PBEsol gives Mg substituting for Ag in AgBi2O3F (space group P21/m) (1 in 4) a substitution energy of -2.92 eV.
MS0 gives $\mathrm{Zr_{Y}}$ in BiCu$_2$YO$_2$Se$_2$ (space group P4mm) (1 of 4 replaced) (remark: doubtful: it includes the strain energy of another functional's geometry) a substitution energy of 2.19 eV.
SevenNet-0 (machine-learned potential) predicts that W substituting for Al (4-fold site) in rhombohedral Al4C3 (space group R-3m) (1 in 28) has a substitution energy of 0.74 eV.
r2SCAN predicts that Ag substituting for Zn in Ni6Zn2C (space group Fm-3m) (1 in 8) has a substitution energy of 1.66 eV.
PBEsol predicts that $\mathrm{Li_{Ti}}$ in Cr$_2$Ti (space group Fd$\bar{3}$m) (1 of 8 replaced) has a substitution energy of 2.98 eV.
PBEsol gives $\mathrm{Ag_{Ni}}$ (site 2 of 7) in Ni$_7$CoGe$_4$ (space group Pm) (1 of 14 replaced) a substitution energy of 1.68 eV.
SevenNet-0 (machine-learned potential) gives $\mathrm{Cd_{Ca}}$ in CaO (1 of 16 replaced) a substitution energy of 3.69 eV.
PBEsol predicts that $\mathrm{In_{Ti}}$ (site 1 of 2) in Ti$_3$NbO$_8$ (space group C2/m) (1 of 12 replaced) has a substitution energy of 4.14 eV.